At the PET-OMat-S (machine-learned potential) level, GaIrRuCr (F4̄3m) (remark: not the ground state) shows a formation enthalpy of -0.26 eV per atom.

As measured, GaLuO3 (phase not stated) has a density of 8.8 g/cm³. At the HSE06 level, GaLuO₃ (R3̄c) shows a volumetric mass density of 9.036 g/cc, an average nearest-neighbour interatomic distance of 2.002 angstrom, a cell length a of 5.390 angstrom, a c-axis lattice parameter of 12.83 angstrom and a mean separation ⟨d⟩ between lutetium and its 3 closest neighbors of 2.161 angstrom.